Computed values

DFT (PBEsol) predicts that Hf$_{2}$FeSi (space group Cmcm) has a volume of 15.9 Å³/atom.

hybrid DFT (HSE06) gives VNi$_{3}$Se$_{4}$ (space group P-42m) (+2% biaxial strain in the (001) plane, other dimensions held) a DOS within ~0.2 eV of E$_{F}$ of 0.737 states/eV per atom, an energy difference ΔE with respect to the unstrained lattice of 3.547 meV/atom and a mean in-plane stress (negative in compression) of 1.205 GPa.

evGW0@PBEsol gives Cs$_{2}$CdGeTe$_{4}$ (space group I-42m) a calculated lowest direct band-gap energy E$_{dir}$ of 2.460 eV.

DFT (PBEsol) gives Ag$_{8}$Ni (space group I4/mmm) (on the lattice of Pt8Ni) an average nearest-neighbour interatomic distance of 2.697 Å and an average nearest-neighbor distance at the 12-coordinate Ag site of 2.747 Å.